interstitial O in amorphous In-Ga-Zn oxide (In:Ga:Zn = 1:2:1), at a site where it rests at charge 0 as a peroxide ion, with O bonded to Ga at 1.93 Å, Zn at 2.11 Å, and O bonded to Ga at 1.93 Å, In at 2.23 Å; DFT-r2SCAN (remark: a learned potential made the glass; not checked against measurements, and a related check on crystals missed; one site in one model); (0/2-) thermodynamic transition level above the valence band edge 0.70 eV